DFT results

Crystal	Case	Theory	Remark	ΔΔE_TS (covered − clean, each vs. gas phase) [eV]
dissociation of adsorbed Si₂H₆ into SiH₃SiH₂* and H* on the Ru/Si-terminated (110) surface of CsCl-type RuSi at an extra Si precoverage of 14.4 nm⁻²	in-plane cell area 0.97 nm²	optB88-vdW//rev-vdW-DF2	the same calculation in rev-vdW-DF2 missed its lab check on clean surfaces' barriers; it binds differently on the clean surface	2.26
surface reaction Ta(CH₃)₃Cl₂* + H* ⟶ Ta(CH₃)₃Cl* + HCl* over Si-terminated TaSi₂(101̄2) with 13.8 nm⁻² of preadsorbed H	in-plane cell area 1.53 nm²	rev-vdW-DF2	this method missed its lab check on clean surfaces' barriers; the layer rearranges into a higher form than its reference, and a lower one may exist; it binds differently on the clean surface	1.67